| Formula | Symmetry | Case | Theory | Result |
|---|---|---|---|---|
| silver plumbite (Ag2PbO2) | C2/c, #15 | - | SCAN | conduction-band effective mass 0.49 mₑ |
| SnF2Br2 | Cmmm, #65 | (010) biaxial strain, ε = +2.4% | rVV10 | theoretical bandgap 0.9 eV |